Hf₂Zn (space group I4/mmm) was studied in DFT (PBEsol), where its volume equals 19.0 Å³ per atom. BaCrO₄Sr(010) surface (space group P2₁/m) (t_film = 8.7 Å) was studied in hybrid DFT (HSE06), where its ionization energy equals 4.87 eV. CuPtZn₃(001) surface (space group C2/c) (t_film = 6.5 Å) was studied in hybrid DFT (HSE06), where its work function equals 4.60 eV. SbScSe₃ (space group R3m) was studied in rev-vdW-DF2 (remark: doubtful), where its electron effective mass equals 0.76 electron masses. AlGa₂Ni₂(112̄0) surface (space group P3̄m1) (t_film = 8.0 Å) was studied in DFT (r2SCAN), where its work function equals 4.80 eV. Within DFT (PBEsol), Au₄Cs₃O₄Rb (space group Imm2) (remark: doubtful) is found to have a hole mass (harmonic mean over directions) of 4.482 m_e. Within hybrid DFT (HSE06), BiMg₂Pd (space group P4/mmm) is found to have a density of states within about 0.4 eV of the Fermi level of 0.316 states/eV per atom. Within MACE-MPA-0 (machine-learned potential), the neutral Si vacancy (V_Si) (next to 3 Au) in AuCuSi₂Y₂ (space group P6̄m2) (supercell size: 24 atoms, reference: pure elements) is found to have a formation energy of 1.77 eV. HfCuGa (space group P-62m) was studied in hybrid DFT (HSE06), where its density of states within about 0.4 eV of the Fermi level equals 0.224 states/eV per atom. Within hybrid DFT (HSE06), an In dopant on a Zn site (In_Zn) in Cl₄SrZn (space group C2/c) (1 of 4 replaced) is found to have a calculated widest gap near the Fermi level of 2.924 eV, a calculated gap between filled and empty levels of 1.176 eV, a net spin moment of the cell of 1 μB and a largest spin moment on one atom of 0.427 μB. A Sb dopant on a Li site (Sb_Li) in layered lithium niobite (1 of 8 replaced) was studied in B3PW91, where its calculated widest gap near the Fermi level equals 1.460 eV, its calculated gap between filled and empty levels equals 1.460 eV, its net spin moment of the cell equals 2 μB and its largest spin moment on one atom equals 0.920 μB. As substituting for S in Y2S2Se (space group Immm) (1 in 14) was studied in DFT-LDA, where its calculated widest gap near the Fermi level equals 1.032 eV and its calculated gap between filled and empty levels equals 0.000 eV.